First-principles data

Calculations on an O vacancy near the interface of amorphous HfO2 on amorphous In3GaZn2O8 (1.4 Å into the amorphous HfO2 from interface 2, total charge 0, reaction: the O vacancy + H2 → 2 H on its cations) with r2SCAN+rVV10 (remark: one path at one site in one model; the H2 is bound to the site; not checked against measurements) yield a reverse barrier of 1.25 eV.

Calculations on the etch step (*N)2(*NCl)GaCl → the surface without it + GaCl(g) (GaCl leaving; once the site has reacted with 1 Cl2) on bare GaN(10-10) (0.99 nm² cell) with RPBE//r2SCAN+rVV10 (remark: not checked against measurements; a spin crossing wasn't calculated; it's only for a move to another site; the product is barely a minimum; the saddle may be that of another motion) yield a reverse barrier (from the adsorbed products) of 0.07 eV.

Calculations on a near-interface Si dangling-bond defect backed by one N and two C at nitrided SiO2 on 4H-SiC(11-20) (0.6 Å into the 4H-SiC from interface 2, total charge 0, reaction: Si• + H2 → Si-H + H) with LC-ωPBE (remark: one path at one site in one model; the end was held apart, and is no minimum; a doubtful saddle; no saddle lies above both ends; the same calculation in HSE06 missed its lab check) yield a reverse barrier of 0.00 eV.

With RPBE//r2SCAN+rVV10, we obtain for the etch step (*O)3Si(OH) + HCl(g) + H2O(g) → (*O)3SiCl + H2O(g) + H2O(g) (HCl replacing OH, with H2O as the proton's relay) on OH-covered amorphous SiO2 (4.1 nm⁻²) (Si site with initial Si–O bond lengths of 1.59, 1.61, 1.64 and 1.65 Å, cell area 1.45 nm²) (remark: r2SCAN+rVV10 missed its lab check on barriers; a higher saddle may lie on the way; one patch of a glass that a learned potential made; one site of one small amorphous model; the saddle covers only a later part of the step; the saddle covers only part of the step; the surface is metastable, as it has a lower form) a reverse barrier (from the adsorbed products) of 0.19 eV.

Calculations on the etch step *HfF4 + *O + HF(g) + H2O(g) → *HfF4-F + *O-H + H2O(g) (HF splitting its H-F bond over HfF4 and O, with H2O as the proton's relay) on amorphous HfO2 with 6.7×10¹⁴ F atoms/cm² (initial bond lengths at one Hf site: Hf–O 1.96, 2.03, 2.03 Å, Hf–F 2.16, 2.18, 2.25, 2.43 Å, cell area 1.19 nm²) with r2SCAN+rVV10 (remark: not checked against measurements; a barrierless path may exist; a higher saddle may lie on the way; one patch of a glass that a learned potential made; one site of one small amorphous model; other bonds change too; the product isn't quite the equation's; the saddle covers only a later part of the step; the saddle covers only part of the step; the surface is metastable, as it has a lower form) yield a reverse barrier (from the adsorbed products) of 0.30 eV.

Calculations on the etch step *AlCl + HCl(g) → *AlCl-Cl + H (on 1 Cl) (HCl splitting its H-Cl bond) on chlorinated α-Al2O3(0001) (terminal Cl: 5.1 nm⁻², bridging OH: 5.1 nm⁻²) (simulation cell of 1.37 nm²) with rev-vdW-DF2//r2SCAN+rVV10 (remark: not checked against measurements; other bonds change too; the product isn't quite the equation's) yield a reverse barrier of 0.53 eV.

Calculations on V_O near the orthorhombic Hf0.5Zr0.5O2(100)/amorphous SiO2 interface (5.0 Å into the amorphous SiO2 from interface 1, total charge 0, reaction: Si-Si + H2O → Si-OH + H-Si) with HISS (remark: one path at one site in one model; may include a change elsewhere in the stack; the products have a lower arrangement; not checked against measurements) yield a reverse barrier of 2.67 eV.

Calculations on the etch step (*N)2(*NH)SiF + PF5(g) → (*N)2SiF2···*NH(PF4) (PF5 adding across the Si-N back bond (to *NH)) on (0001)-oriented β-Si3N4 covered by NH2 and NH species at respective areal densities of 6.0 and 6.0 per nm² (simulation cell of 1.50 nm²) with RPBE//r2SCAN+rVV10 (remark: r2SCAN+rVV10 missed its lab check on barriers; a higher saddle may lie on the way; other bonds change too; the saddle covers only a later part of the step; the saddle covers only part of the step) yield a reverse barrier of 0.17 eV.

With DFT (r2SCAN), we obtain for oxygen vacancy near the a-ZrO2/a-SiO2 interface (5.6 Å into the amorphous ZrO2 from interface 1, total charge +1, reaction: H in the O vacancy → the vacancy + H on a nearby anion) (remark: one path at one site in one model; the products have a lower arrangement; not checked against measurements) a reverse barrier of 0.10 eV and a reaction energy (final less initial state) of 2.51 eV.

Calculations on an N dangling bond (backed by two Si and one Ga) near the interface of Si3N4 on the polar faces of GaN (1.5 Å into the amorphous Si3N4 from interface 1, the Ga face, (0001), of GaN against Si3N4, total charge 0, reaction: N• + H2 → N-H + H) with RPBE (remark: one path at one site in one model; the released atom ends up bonded, not free; not checked against measurements) yield a reverse barrier of 1.80 eV.

With r2SCAN+rVV10, we obtain for the etch step (*Si)2(*SiH)SiF + HF(g) + H2O(g) → (*Si)(*SiH)SiF2 + *SiH + H2O(g) (HF breaking the Si-Si back bond, with H2O as the proton's relay; biaxially strained by -2%) on H-Si(100) surface (2×1, 1 H on each dimer atom) (simulation cell of 1.14 nm²) (remark: this method missed its lab check on barriers; a higher saddle may lie on the way; the saddle covers only a later part of the step; the saddle covers only part of the step) a reverse barrier (from the adsorbed products) of 1.49 eV.

With DFT (r2SCAN), we obtain for O vacancy near the amorphous SiO2/amorphous InGaZnO4 interface (model 2) (6.4 Å into the amorphous InGaZnO4 from interface 2, total charge 0, reaction: the O vacancy + H2 → 2 H on its cations) (remark: one path at one site in one model; not checked against measurements) a reverse barrier of 1.21 eV.

Calculations on the etch step *ZrF5 + HCl(g) → *ZrF5-Cl + H (on 1 O) (HCl splitting its H-Cl bond) on fluorinated monoclinic ZrO2(-111), with 18.0 F per nm² (simulation cell of 1.33 nm²) with r2SCAN+rVV10 (remark: not checked against measurements; a lower path may exist; a surface atom is also pulled from its site; other bonds change too; the product isn't quite the equation's; the surface is metastable, as it has a lower form) yield a reverse barrier of 0.26 eV.

Calculations on the reaction SiH2CH3* + H* → SiH2* + CH4(g) (elimination from an adsorbed fragment; the group's CH3 leaves with the other site's H) at the two atoms of one dimer (Ge-SiH2CH3 and Ge-H) on otherwise hydrogen-covered silicon (001)-(2×1) surface (A = 2.36 nm² per surface cell) with HSE06-D3(BJ)//r2SCAN+rVV10 (remark: not checked against measurements; the path's product lies well above the lowest) yield a reverse barrier (from the adsorbed products) of 0.91 eV.

With HISS, we obtain for oxygen vacancy near the a-HfO2/a-In2O3 interface (0.3 Å into the amorphous In2O3 from interface 2, total charge +1, reaction: H in the O vacancy → the vacancy + H on a nearby anion) (remark: one path at one site in one model; the products have a lower arrangement; not checked against measurements) a reverse barrier of 0.93 eV and a reaction energy (final less initial state) of 0.86 eV.

Calculations on oxygen vacancy near the a-Al2O3/a-InGaZnO4 interface (1.4 Å into the amorphous Al2O3 from interface 2, total charge +2, reaction: H in the O vacancy + H on a nearby anion → the vacancy + H2) with hybrid DFT (HSE06) (remark: one path at one site in one model; the end differs between HSE06 and r2SCAN; not checked against measurements) yield a reverse barrier of 0.52 eV.

With DFT (r2SCAN), we obtain for a silicon dangling bond with three silicon back bonds near the interface of HfO2 on SiO2/Si(001) (0.6 Å into the Si from interface 4, the lower (001) face of Si against SiO2, total charge 0, reaction: Si• + H2 → Si-H + H) (remark: one path at one site in one model; the released atom ends up bonded, not free; an end point may not be fully relaxed; more than one step, with one saddle converged; the path dips below its end; the same calculation in HSE06 missed its lab check) a reverse barrier of 0.68 eV.

Calculations on a regular O atom near the interface of amorphous Al2O3 on β-Ga2O3(-201) (3.4 Å into the amorphous Al2O3 from interface 2, total charge +1, reaction: O-H → H on another O, sought towards the channel's middle) with HISS (remark: one path at one site in one model; the products have a lower arrangement; not checked against measurements) yield a reverse barrier of 0.47 eV and a reaction energy (final less initial state) of 0.21 eV.

With r2SCAN+rVV10, we obtain for the reaction H* + H* → H2(g) (recombinative desorption) at two neighbouring top atoms (C-H and C-H) on H-covered diamond(111) (in-plane supercell area of 0.88 nm²) (remark: this method missed its lab check on barriers; a spin crossing wasn't calculated; a structure isn't fully relaxed) a reverse barrier (from the adsorbed products) of 0.15 eV.

Calculations on a Ga dangling bond with two Sb and one O back-bond near the Al2O3/Ga-terminated GaSb(001) interface (0.2 Å into the GaSb from interface 1, the upper cation-terminated (001) face of GaSb against Al2O3, total charge 0, reaction: Ga• + H2 → Ga-H + H) with r2SCAN+rVV10 (remark: one path at one site in one model; the released atom ends up bonded, not free; the products have a lower arrangement; not checked against measurements) yield a reverse barrier of 0.76 eV and a reaction energy (final less initial state) of 0.48 eV.

With DFT (r2SCAN), we obtain for a Si dangling bond (backed by two Si and one Ge, a centre of the Pb family) near the interface of SiO2 on biaxially strained Si0.75Ge0.25(001) (in-plane lattice constant of Si) (0.9 Å into the Si0.75Ge0.25 from interface 1, total charge +1, reaction: Si-H → bare Si + H in a nearby bond) (remark: one path at one site in one model; more than one step, with one saddle converged; the products have a lower arrangement; the same calculation in HSE06 missed its lab check) a reverse barrier of 0.64 eV.

Calculations on an unsaturated bond on a Si atom bonded to three C atoms, close to the interface of Al2O3 on 4H-SiC(0001) (0.8 Å into the 4H-SiC from interface 1, the Si face, (0001), of 4H-SiC against Al2O3, total charge 0, reaction: Si• + H2O → Si-OH + H) with r2SCAN+rVV10 (remark: one path at one site in one model; an end point may not be fully relaxed; the path dips below its end; more than one step, with one saddle converged; not checked against measurements) yield a reverse barrier of 0.75 eV.

With hybrid DFT (HSE06), we obtain for normal O site near the interface of an amorphous HfO2 film on amorphous InGaZnO4 (5.7 Å into the amorphous HfO2 from interface 1, total charge +1, reaction: O-H → H on another O, sought towards the channel's middle) (remark: one path at one site in one model; an end point may not be fully relaxed; the path dips below its end; not checked against measurements) a reverse barrier of 0.30 eV and a reaction energy (final less initial state) of 0.31 eV.

Calculations on the etch step CH3F(g) → CH3 (on 1 Si) + F (on 1 Si) (CH3F breaking its C-F bond) on bare 4H-SiC(11-20) (surface area of 1.07 nm² per cell) with r2SCAN+rVV10 (remark: not checked against measurements; a lower path may exist; a spin crossing wasn't calculated; its electronic state is in doubt) yield a reverse barrier of 3.15 eV.

With HSE06-D3(BJ)//r2SCAN+rVV10, we obtain for the etch step *In + *OH + HF(g) → *In-F + H2O(g) (HF turning OH into H2O, with its F going to In) on amorphous InGaZnO4 with 6.9 OH per nm² (1.16 nm² cell) (remark: not checked against measurements; a higher saddle may lie on the way; one patch of a glass that a learned potential made; the saddle covers only a later part of the step; the saddle covers only part of the step; the surface is metastable, as it has a lower form) a reverse barrier (from the adsorbed products) of 0.10 eV.

Calculations on an O vacancy near the interface of amorphous Al2O3 on amorphous In3GaZn2O8 (6.7 Å into the amorphous In3GaZn2O8 from interface 2, total charge +1, reaction: H in the O vacancy → the vacancy + H on a nearby anion) with HISS (remark: one path at one site in one model; the products have a lower arrangement; not checked against measurements) yield a reverse barrier of 0.32 eV and a reaction energy (final less initial state) of 0.24 eV.

With RPBE, we obtain for a regular Si-Si bond near the interface of SiO2 on Si0.5Ge0.5(001) strained to Si (1.6 Å into the Si0.5Ge0.5 from interface 1, total charge 0, reaction: Si-Si + H2 → Si-H + H-Si) (remark: one path at one site in one model; not checked against measurements) a reverse barrier of 1.34 eV.

With RPBE//r2SCAN+rVV10, we obtain for the etch step *OH + *OH → *O + H2O(g) (H2O forming from OH and a neighbouring OH; once the site has reacted with 2 HF) on bare (100) surface of MgO (simulation cell of 1.41 nm²) (remark: not checked against measurements; a higher saddle may lie on the way; the initial surface may have a lower form; the saddle covers only a later part of the step; the saddle covers only part of the step) a reverse barrier (from the adsorbed products) of 0.80 eV.

Calculations on V_O near the interface of amorphous HfO2 deposited on monolayer WSe2 (2.0 Å into the amorphous HfO2 from interface 1, total charge 0, reaction: the O vacancy + H2 → 2 H on its cations) with HISS (remark: one path at one site in one model; the H2 is bound to the site; a doubtful saddle; no saddle lies above both ends; not checked against measurements) yield a reverse barrier of 2.00 eV.

Calculations on a dangling bond on an As atom back-bonded to one As, one Ga and one In, near the interface between Al2O3 and In0.5Ga0.5As(001) terminated by As (1.3 Å into the In0.5Ga0.5As from interface 1, the upper As-terminated (001) face of In0.5Ga0.5As against Al2O3, total charge +1, reaction: As-H + H in a bond of the channel → bare As + H2) with HISS (remark: one path at one site in one model; the bonds that change differ from those named; a lower spin state wasn't relaxed; not checked against measurements) yield a reverse barrier of 0.88 eV.

With HISS, we obtain for Si dangling-bond defect of the Si_2O≡Si type near the interface of HfO2 on Si(001) (0.6 Å into the Si from interface 2, the lower (001) face of Si against HfO2, total charge +1, reaction: Si-H + H on an anion → bare Si + H2) (remark: one path at one site in one model; the same calculation in HSE06 missed its lab check) a reverse barrier of 0.12 eV.

Calculations on the etch step *AlCl2 + Cl2(g) → *AlCl2-Cl + Cl (on 1 Al and 1 N) (Cl2 splitting its Cl-Cl bond; once the site has reacted with 2 Cl2) on bare AlN(10-10) surface (surface area of 0.93 nm² per cell) with HSE06-D3(BJ)//r2SCAN+rVV10 (remark: not checked against measurements; a barrierless path may exist; a higher saddle may lie on the way; a lower path may exist; other bonds change too; the product is barely a minimum; the product isn't quite the equation's; the saddle covers only a later part of the step; the saddle covers only part of the step) yield a reverse barrier of 0.00 eV.